First-principles data

crystal, space group, case, functional, work function [eV]
YCuSi, "P63/mmc, #194", "(11-20) slab, 10.2 Å film", LDA, 4.17